First-principles data

crystal, symmetry, system, method, remark, result
rhombohedral Bi2Se3, R-3m, "freestanding sheet, number of layers: 2", rSCAN, -, conduction band minimum below the vacuum level 5.08 eV
3C-SiC, F-43m, "neutral H_i center, C-rich case, periodic cell with 54 atoms", DFT-PBEsol, -, energy of formation 2.29 eV
alpha-SnO, -, "freestanding sheet, number of layers: 2", DFT (LDA), -, cleavage energy 0.49 J/m2
TiSi, Cmmm, "neutral Va_Ti center, simulation box of 32 atoms", DFT (r2SCAN), -, average outward displacement of the defect's nearest neighbors -0.059 angstrom; largest host-atom relaxation distance 0.136 angstrom
cubic diamond (C), -, "(111) surface, H-terminated 12.3 Å slab", rev-vdW-DF2, -, excess energy per unit surface area vs. the bulk and free H2 molecules -0.547 J/m2
AgCdSb, F-43m, -, DFT-PBE, -, DOS near EF (about ±0.4 eV) 0.335 states/eV per atom
H4FeMnO4, P2/m, "freestanding sheet, 1-layer", r²SCAN+rVV10, not the ground state, maximum local spin moment 4.267 μ_B
W3MoS6Se2, Cm, -, SevenNet-l3i5+D3(BJ) (machine-learned potential), -, average volume per atom 17.8 Å3/atom